DFT results

Formula & Symmetry & Method & Bulk modulus K [GPa] & measured \\
\hline
PdNiCu4 & P4/mmm & SevenNet-l3i5 (machine-learned potential) & 159 & - \\
In5GaN2P2As2 & P1 & DFT-PBEsol & 78 & - \\
ZrRhP & F-43m & BLYP & 144 & - \\
ZrRh2 & Fd-3m & MACE-MPA-0 (machine-learned potential) & 171 & - \\
Mo2CP & P63/mmc & MACE-MPA-0 (machine-learned potential) & 284 & - \\
Sc4Sb3Se & Cmmm & hybrid DFT (HSE06) & 75 & - \\
Mg3Cu3Ge & R-3m & DFT-PBEsol & 72 & - \\
Ta2TiB6 & P6/mmm & SevenNet-0 (machine-learned potential) & 309 & - \\
magnesium orthogermanate (Mg2GeO4) & Imma & PET-OMAD-S (machine-learned potential) & 152 & Mg2GeO4 (phase not stated): bulk modulus 179 GPa \\
CrMo4 & R-3m & PET-OMat-S (machine-learned potential) & 240 & - \\
SrAuSi & P63/mmc & PET-OMat-S (machine-learned potential) & 61 & - \\
Cd6HfO8 & Fm-3m & MACE-MPA-0 (machine-learned potential) & 111 & - \\
Y2Mn2FeCoGe4 & C222 & PET-OMat-S (machine-learned potential) & 107 & - \\
CaPd2Ag4 & I4/mmm & PET-OMAD-S (machine-learned potential) & 105 & - \\
MgScTa & I4mm & DFT-PBEsol & 76 & - \\
CaLaCu & Cmcm & DFT-PBEsol & 28 & - \\
BaSnZnSb2 & Cmc21 & hybrid DFT (HSE06) & 35 & - \\
RhNi2Al3 & P4/mmm & DFT-PBEsol & 185 & - \\
La2NiAg & R3m & DFT-PBEsol & 53 & - \\
Ba4TeSe3 & R-3m & DFT-PBEsol & 38 & - \\
MgMnSn & P4/nmm & PET-OMat-S (machine-learned potential) & 38 & - \\
Ba5SnS6 & C2/m & PET-MAD-S 1.6 (machine-learned potential) & 45 & - \\
IrCo7 & Fm-3m & PET-OMat-S (machine-learned potential) & 169 & - \\
ZrTaAs2 & P-6m2 & DFT-PBEsol & 149 & - \\
SrCa3Ga2 & P4mm & DFT-PBEsol & 27 & - \\
InGaS2 & Pmn21 & DFT-PBEsol & 36 & - \\
PtSe & P42/mmc & PET-OMAD-S (machine-learned potential) & 105 & - \\
Zr2RuAl3 & R-3m & DFT-PBEsol & 145 & - \\
Cd2Zn3S4Se & I-4m2 & hybrid DFT (HSE06) & 66 & - \\
Tl2SnSTe2 & P3m1 & hybrid DFT (HSE06) & 20 & - \\
CsRb3S2 & P-4m2 & SevenNet-l3i5+D3(BJ) (machine-learned potential) & 16 & - \\
Ti3CN2 & I4/mmm & DFT-PBEsol & 288 & - \\